Simulation summary

Compound & Space group & Theory & V/N [A^3/atom] \\
\hline
cubic CaMgSe2 & Fd-3m, No. 227 & r2SCAN+rVV10 & 23 \\